Calculated properties

With r2SCAN+rVV10, we obtain for an O vacancy in the near-interface region of SiO2 on polar-face 4H-SiC (2.6 Å into the amorphous SiO2 from interface 2, the C face, (000-1), of 4H-SiC against SiO2, total charge 0, reaction: Si-Si + H2O → Si-OH + H-Si) (remark: one path at one site in one model; the top is that of the reactants' approach, before the bond breaks; the bond breaks after this top; not checked against measurements) an ETS relative to neutral site + H2O(g) of 0.57 eV.